Simulation summary

Q: What does LDA give for a sheet of CdBr2 (space group P63mc) (1 layer)?
A: The hole mass (harmonic mean over directions) is 0.760 m_e.

Q: What does TASK give for PdSiS₃ (space group C2/m)?
A: The hole mass (harmonic mean over directions) is 1.630 m_e and the median energy of the optical transitions is 5.838 eV.

Q: What does rVV10 give for a freestanding sheet of titanium chloride (TiCl₂) (space group R3m) (4 layers)?
A: The hole mass (harmonic mean over directions) is 0.665 m_e.

Q: What does r²SCAN give for cesium copper arsenide (Cs₂CuAs) (space group Cmcm)?
A: The hole mass (harmonic mean over directions) is 1.110 m_e, the shear modulus (Hill average) is 5.94 GPa, the Young's modulus (Hill average) is 16.09 GPa, the Poisson's ratio (Hill average) is 0.354, the longitudinal speed of sound in a polycrystal is 2.344 km/s and the transverse speed of sound in a polycrystal is 1.114 km/s.

Task: estimate the optPBE-vdW result for ordered PbS₀.₂₅Se₀.₅Te₀.₂₅ (space group P4/mmm) (remark: doubtful: the gap is so narrow that the bands may be inverted).
Answer: hole mass (harmonic mean over directions) 0.142 m_e

Q: What does r²SCAN give for magnesium vanadium bromide (Mg₂VBr₆) (space group C2/m) (remark: doubtful: differences from other cells or methods may come from unequal k-meshes, smearings or other settings)?
A: The hole mass (harmonic mean over directions) is 3.775 m_e.

Q: What does r²SCAN give for Ba₃Ca₃AsP₅ (space group R3)?
A: The hole mass (harmonic mean over directions) is 0.733 m_e, the shear modulus (Hill average) is 27.67 GPa, the Young's modulus (Hill average) is 69.13 GPa, the energy of mixing from BaCaAs2 and BaCaP2 in the P-6m2 structure is 3.612 meV/atom, the Poisson's ratio (Hill average) is 0.249 and the longitudinal speed of sound in a polycrystal is 4.816 km/s.

Task: estimate the r²SCAN result for Sr₂Ca₂SO₃ (space group Imm2).
Answer: hole mass (harmonic mean over directions) 1.374 m_e

Q: What does r²SCAN give for SrBeSbH (space group P3m1)?
A: The hole mass (harmonic mean over directions) is 0.417 m_e.

Q: What does GGA-PBEsol give for ZnGeN2 (space group I-42d)?
A: The hole mass (harmonic mean over directions) is 0.405 m_e, the shear modulus (Hill average) is 98.23 GPa, the Young's modulus (Hill average) is 249.8 GPa, the elastic constant C11 is 260.1 GPa and the elastic constant C12 is 137.6 GPa.

Q: What does r2SCAN+SOC give for ordered KMgAs₀.₅Sb₀.₅ (space group P4mm) (remark: doubtful)?
A: The hole mass (harmonic mean over directions) is 0.559 m_e.

Q: What does TASK give for Ca₂CdAsSb (space group Cmc2₁)?
A: The hole mass (harmonic mean over directions) is 0.501 m_e.

Q: What does GGA-PBEsol give for Ca2YAgSe4 (space group P2/m)?
A: The hole mass (harmonic mean over directions) is 0.489 m_e, the shear modulus (Hill average) is 28.47 GPa, the Young's modulus (Hill average) is 73.81 GPa, the Poisson's ratio (Hill average) is 0.296, the longitudinal speed of sound in a polycrystal is 4.397 km/s and the transverse speed of sound in a polycrystal is 2.366 km/s.

Q: What does r2SCAN+D3(BJ) give for ordered GaTe₀.₅Se₀.₅ (space group P2/m)?
A: The hole mass (harmonic mean over directions) is 0.245 m_e.

Task: estimate the r²SCAN result for MgCu₂SiSSe₃ (space group Cm).
Answer: hole mass (harmonic mean over directions) 0.517 m_e

Q: What does HSE give for ordered SnGe₀.₅Si₁.₅N₄ (space group Cc) (remark: doubtful)?
A: The hole mass (harmonic mean over directions) is 1.446 m_e.